r²SCAN gives CaAuCd [Pnma] a states at the Fermi level of 0.42 per eV per atom. r²SCAN gives intermetallic YMgRh2 [P4/mmm] a states at the Fermi level of 0.35 per eV per atom.